Calculated properties

- RaTeSe2 (space group Pm): hybrid DFT (HSE06) calculated electronic band gap 0.00 eV
- CeFe(PO4)2 (space group P-3, trigonal): r²SCAN+U calculated electronic band gap 1.15 eV
- K3PuV2O8 (space group P-3m1, trigonal): hybrid DFT (HSE06) calculated electronic band gap 2.20 eV
- K3BiCd2O6 (space group C2/m, monoclinic): hybrid DFT (HSE06) calculated electronic band gap 2.54 eV
- Ag3IO6 (space group C2/m): DFT (r2SCAN) calculated electronic band gap 0.29 eV
- Yb2MgReO6 (space group P2_1/c, monoclinic): DFT (r2SCAN) calculated electronic band gap 0.00 eV
- Sc3InO2 (space group Pmmn, orthorhombic): hybrid DFT (HSE06) calculated electronic band gap 0.00 eV
- Pr2Ta2O7Cl2 (space group C2/m, monoclinic): hybrid DFT (HSE06) (remark: 4f levels left out) calculated electronic band gap 4.66 eV
- BaSrCa2 (space group Cm, monoclinic): DFT (r2SCAN) calculated electronic band gap 0.00 eV
- CaAg2CoF6 (space group P2_1/c, monoclinic): hybrid DFT (HSE06) calculated electronic band gap 3.16 eV
- Tl2SrHgBr6 (space group R3, rhombohedral): hybrid DFT (HSE06) calculated electronic band gap 3.23 eV
- MgCdGe2O6 (space group C2/c, monoclinic): hybrid DFT (HSE06) calculated electronic band gap 3.73 eV
- Nd3ScO6 (space group R-3, rhombohedral): hybrid DFT (HSE06) (remark: 4f levels left out) calculated electronic band gap 5.78 eV
- Au3O4 (space group P21/c): hybrid DFT (HSE06) calculated electronic band gap 0.00 eV
- KCaZnF6 (space group Imma, orthorhombic): hybrid DFT (HSE06) calculated electronic band gap 1.99 eV
- K2Mn2US6 (space group C2/m, monoclinic): hybrid DFT (HSE06) calculated electronic band gap 0.07 eV
- La6PtSe3S2 (space group C2/m, monoclinic): hybrid DFT (HSE06) calculated electronic band gap 0.00 eV
- Y3Cu4B4C3 (space group I4/mmm, tetragonal): DFT (r2SCAN) calculated electronic band gap 0.00 eV
- C2H12Br4HgN6 (space group C2/c, monoclinic): hybrid DFT (HSE06) calculated electronic band gap 4.04 eV
- Ca2CrNb2O8 (space group P-1, triclinic): hybrid DFT (HSE06) calculated electronic band gap 2.81 eV
- C12H8F3N3O (space group P-1): r²SCAN+rVV10 calculated electronic band gap 2.88 eV
- RbRhTeO6 (space group P312, trigonal): DFT (r2SCAN) calculated electronic band gap 0.48 eV
- NaNiRuF6 (space group C2/m, monoclinic): hybrid DFT (HSE06) calculated electronic band gap 2.52 eV
- SbCl4F (space group I-4, tetragonal): hybrid DFT (HSE06) calculated electronic band gap 2.80 eV